Simulation summary

According to PBEsol, L10 AlMn (remark: without LO-TO splitting) has a highest optical phonon frequency at Γ of 340 cm-1.